Calculated properties

r²SCAN predicts that triclinic Pt$_{7}$RhNi$_{4}$ [P$\bar{1}$] has a saturation magnetic polarisation J$_{s}$ of 0.50 T and a spin polarization at the Fermi level of -53 %.
r²SCAN predicts that orthorhombic Rh$_{4}$La$_{3}$Ge$_{4}$ [Immm] has a B$_{0}$ of 119 GPa.
r²SCAN predicts that monoclinic wolframite-type copper(II) tungstate has an elastic modulus c$_{44}$ of 74.5 GPa, an elastic modulus c$_{55}$ of 62.0 GPa, an elastic modulus c$_{66}$ of 41.1 GPa, an elastic modulus c$_{15}$ of 49.1 GPa, an elastic modulus c$_{25}$ of 27.8 GPa and an elastic modulus c$_{35}$ of 21.0 GPa.
r2SCAN+rVV10 predicts that the cesium cerium silver selenide CsCe₂AgSe₄ [No. 63] has a calculated minimum direct band gap of 0.76 eV.
r2SCAN+rVV10 predicts that monoclinic ordered SiSe$_{1.5}$S$_{0.5}$ [Cm] has an electron DOS effective mass of 1.0 m_e, a conduction band effective density of states N$_{c}$ at 300 K of 2.5e+19 per cm³, an energy separation to the next conduction band of 1.31 eV, an effective mass of a hole (m*$_{h}$) of 1.7 m_e, a m$_{dh}$* of 2.8 m_e and a VB effective density of states at 300 K of 1.2e+20 per cm³.
r²SCAN predicts that orthorhombic Ce$_{2}$GeNbN$_{5}$ [Cmc2$_{1}$] has a Ce 5d PDOS at E$_{F}$ (states/eV/Ce atom) of 0.11, a Ce 4f PDOS at E$_{F}$ (states/eV/Ce atom) of 1.63, a Ge 4s PDOS at E$_{F}$ (states/eV/Ge atom) of 0.006, a Ge 4p PDOS at E$_{F}$ (states/eV/Ge atom) of 0.012, a Nb 4d PDOS at E$_{F}$ (states/eV/Nb atom) of 0.45 and a N 2p PDOS at E$_{F}$ (states/eV/N atom) of 0.042.
r²SCAN predicts that rhombohedral Co$_{6}$Nb$_{3}$Ta$_{4}$ [R$\bar{3}$m] has a shortest Co–Co distance of 2.42 angstrom, a Nb–Co nearest-neighbor distance of 2.50 angstrom, a shortest Nb–Nb distance of 2.52 angstrom, a Ta–Co nearest-neighbor distance of 2.70 angstrom and a Ta–Nb nearest-neighbor distance of 2.71 angstrom.
r²SCAN gives YCu8Ga4 [I4/mmm] a Fermi-level density of states of 0.30 per eV per atom.